Calculated properties

formula	space group	case	method	remark	result
gaseous SnH2(CO)	-	name: carbonyldihydridotin	B2GP-PLYP-D3(BJ)//ωB97X-D3(BJ)	not checked against measurements	vertical IE 8.59 eV; adiabatic ionization energy (AIE) 8.14 eV; EA_ad 0.69 eV; anion vertical detachment energy 1.17 eV
gas-phase dissociative electron attachment e⁻ + RuMe2 → RuMe⁻ + CH3	-	-	PBE0-D3(BJ)//ωB97X-D3(BJ)	not checked against measurements	thermodynamic energy threshold E_thr at 0 K 1.64 eV
gas-phase DEA reaction RhI4 + e⁻ → RhI3 + I⁻	-	-	CCSD(T)//ωB97X-D3(BJ)	not checked against measurements; a ground state's spin is unsure	thermodynamic energy threshold E_thr at 0 K -1.61 eV
amorphous indium zinc oxide with an atomic In:Zn ratio of 1:3	-	Zn atom (neighbours O at 1.91, 1.95 and 1.96 Å; nearest metal Zn at 2.84 Å; 2.03 Å from the defect) at an O vacancy (charge +1; the missing O was bonded to 1 In and 3 Zn; nearest metals Zn at 1.9 Å, Zn at 2.0 Å, Zn at 2.1 Å, In at 2.2 Å and Zn at 3.1 Å)	r2SCAN meta-GGA	not checked against measurements; a learned potential made the glass; it may ionize in a larger cell; the isotropic part lacks core polarization; this form is never the stable one in HSE06	⁶⁷Zn isotropic hyperfine parameter A_iso 61.0 MHz; principal ⁶⁷Zn hyperfine coupling constant of smallest magnitude 53.6 MHz; principal ⁶⁷Zn hyperfine coupling constant of intermediate magnitude 57.6 MHz; zinc-67 principal hyperfine parameter A of largest magnitude 71.9 MHz
the reaction Al(N(CH3)2)2(CH3O)* → Al(N(CH3)2)2* + CH3O* on Al-terminated Al3Ta(110)	-	-	optB88-vdW//rev-vdW-DF2	the same calculation in rev-vdW-DF2 missed its lab check	forward barrier E_a,fwd, referenced to the adsorbed reactant 0.76 eV; TS energy vs. gas-phase reactant -2.68 eV
gaseous TaBr	-	name: tantalum monobromide	PBE0-D3(BJ)//ωB97X-D3(BJ)	not checked against measurements; includes a large, rough spin-orbit shift; a ground state's spin is unsure	vertical IE 7.23 eV; adiabatic ionization energy (AIE) 7.15 eV
gas-phase reaction MoF4(OH) → MoF3(OH) + F	-	-	a collision-limit estimate on CCSD(T)//PBE0-D3(BJ)	not checked against measurements	upper-bound log10 k(p→∞) at 200 °C, with k in s⁻¹ -28.0; upper-bound log10 k(p→∞) at 300 °C, with k in s⁻¹ -20.0; upper-bound log10 k(p→∞) at 400 °C, with k in s⁻¹ -14.4
GaYI	P-3m1, no. 164	r2SCAN structure	DFT (PBEsol)	without dispersion, so weakly bound layers or chains may lie too far apart	resistivity–mean free path product for transport along a, constant-λ approximation 60.9 ×10⁻¹⁶ Ω m²; ρ₀λ product along c (constant mean free path approximation) 192 ×10⁻¹⁶ Ω m²; ρλ product (constant mean free path, from the direction-averaged conductivity) 78.8 ×10⁻¹⁶ Ω m²